First-principles data

[MACE-MPA-0 (machine-learned potential)] ZnSe [Fm-3m]: shear modulus (Hill average) = 36.27 GPa, Young's modulus (Hill average) = 92.98 GPa, elastic constant C11 = 115.9 GPa, elastic constant C12 = 48.54 GPa, elastic constant C44 = 38.09 GPa, Poisson's ratio (Hill average) = 0.282 [expt.: ZnSe (F-43m): shear modulus 29.1 GPa, Poisson's ratio 0.29; ZnSe (zinc blende, F-43m): Young's modulus 67.3 GPa]
[GGA-PBEsol] distrontium silicate [No. 11]: shear modulus (Hill average) = 26.21 GPa, Young's modulus (Hill average) = 69.44 GPa, Poisson's ratio (Hill average) = 0.325, longitudinal speed of sound in a polycrystal = 4.820 km/s, transverse speed of sound in a polycrystal = 2.456 km/s
[HSE06] Ga2SiTe [No. 122]: shear modulus (Hill average) = 35.41 GPa, Young's modulus (Hill average) = 88.01 GPa, elastic constant C11 = 90.21 GPa, elastic constant C12 = 41.06 GPa, elastic constant C13 = 39.34 GPa, elastic constant C33 = 93.26 GPa
[r²SCAN] Ba2Mg2BiAsH2 [P21/m]: shear modulus (Hill average) = 23.71 GPa, Young's modulus (Hill average) = 57.86 GPa, Poisson's ratio (Hill average) = 0.220, longitudinal speed of sound in a polycrystal = 3.611 km/s, transverse speed of sound in a polycrystal = 2.163 km/s, elastic Debye temperature = 243.8 K
[PET-OMat-S (machine-learned potential)] VW3C4 [Fmm2]: shear modulus (Hill average) = 240.5 GPa, Young's modulus (Hill average) = 587.6 GPa, highest zone-centre vibration of the computed cell = 687.3 cm⁻¹, energy of mixing from VC and WC in the P-6m2 structure = -16.57 meV/atom, Poisson's ratio (Hill average) = 0.222, longitudinal speed of sound in a polycrystal = 7.143 km/s
[MACE-MPA-0 (machine-learned potential)] CoRu3Ag6Cu6 [Pm]: shear modulus (Hill average) = 46.00 GPa, Young's modulus (Hill average) = 123.2 GPa, highest zone-centre vibration of the computed cell = 231.7 cm⁻¹, energy of mixing from Co2Ag3Cu3 and Ru2Ag3Cu3 in the R-3m structure = 2.531 meV/atom, Poisson's ratio (Hill average) = 0.339, longitudinal speed of sound in a polycrystal = 4.383 km/s
[GGA-PBEsol] Mg2HgZnS4 [No. 160]: shear modulus (Hill average) = 19.41 GPa, Young's modulus (Hill average) = 52.72 GPa, elastic constant C11 = 92.02 GPa, elastic constant C12 = 46.19 GPa
[MACE-MPA-0 (machine-learned potential)] CsNa2TaSe2S2 [No. 42]: shear modulus (Hill average) = 7.82 GPa, Young's modulus (Hill average) = 20.09 GPa, highest zone-centre vibration of the computed cell = 403.9 cm⁻¹, energy of mixing from CsNa2TaS4 and CsNa2TaSe4 in the I-42m structure = -7.243 meV/atom, Poisson's ratio (Hill average) = 0.284, longitudinal speed of sound in a polycrystal = 2.642 km/s
[rVV10] InGaSeTe [P63mc]: shear modulus (Hill average) = 13.41 GPa, Young's modulus (Hill average) = 34.46 GPa, elastic constant C11 = 60.31 GPa, elastic constant C12 = 16.83 GPa, elastic constant C13 = 13.74 GPa, elastic constant C33 = 37.69 GPa
[SevenNet-0 (machine-learned potential)] VRuO3 [P-1]: shear modulus (Hill average) = 57.05 GPa, Young's modulus (Hill average) = 156.2 GPa, Poisson's ratio (Hill average) = 0.369, longitudinal speed of sound in a polycrystal = 6.631 km/s, transverse speed of sound in a polycrystal = 3.020 km/s, elastic Debye temperature = 461.1 K
[MACE-MPA-0 (machine-learned potential)] Ti2Cr2CN3 [R-3m]: shear modulus (Hill average) = 149.1 GPa, Young's modulus (Hill average) = 373.4 GPa, elastic constant C11 = 447.9 GPa, elastic constant C12 = 170.4 GPa, elastic constant C13 = 161.3 GPa, elastic constant C33 = 386.5 GPa
[r²SCAN] GaScO3 [No. 161]: shear modulus (Hill average) = 83.66 GPa, Young's modulus (Hill average) = 219.5 GPa, elastic constant C11 = 345.1 GPa, elastic constant C12 = 173.6 GPa, elastic constant C13 = 119.5 GPa, elastic constant C33 = 267.0 GPa